With optB88-vdW//rev-vdW-DF2, we obtain for the decomposition of surface-bound CH₃CNHCH₂ to surface-bound CH₃CNHCH and hydrogen adatom on Rh(111) (remark: the same calculation in rev-vdW-DF2 missed its lab check) an activation energy from the adsorbed reactant of 0.48 eV.

Calculations on an O atom (bonded to 1 In, 1 Ga and 1 Zn; 3.92 Å from the defect) at interstitial H (charge -1; as a hydroxyl; nearest metals Zn at 2.3 Å, Zn at 2.3 Å, Zn at 2.5 Å, In at 2.7 Å and In at 3.1 Å) in amorphous mixed oxide of indium, gallium and zinc in the atomic proportions 4:2:3 with LAK on r2SCAN geometries (remark: such values missed their lab check; a learned potential made the glass; it may ionize in a larger cell; metals trap two of the electrons, and in HSE06 such forms are almost never as stable as charge +1) yield a NQCC C_Q for ¹⁷O of 3.91 MHz.

Calculations on the second transition state in the aqueous cleavage of the Si-O bond of SiF2-O in the ring SiF2O(SiH2O)2 (a cluster model of strained SiO2) by F⁻ (3 further explicit waters, etchant at 1 mol/L, associative path; at this point: Si-O forms) with ωB97M-V/SMD//B3LYP-D4 yield a bond order (Wiberg) of the Si–O linkage to the departing fragment of 0.60, an IAO net charge q(Si) of the central atom of 1.98 e, an intrinsic atomic orbital (IAO) charge of the departing oxygen of -1.01 e and a Wiberg bond index (WBI) for the incipient Si–O bond of 0.05.

Calculations on Te on O's site in β-Ga2O3 (C2/m) (on the O site with 3 Ga neighbours at a mean 1.91 Å, net spin 0 μB at charge +4 and 1 μB at charge +3) with HISS (remark: the same atoms are lower as another defect; a lower electronic state was found; one charge is never the lowest (negative U); an unsure charge correction; such values missed their lab check) yield a lattice relaxation energy in charge state +4, starting from the relaxed structure of charge state +3 of 2.20 eV.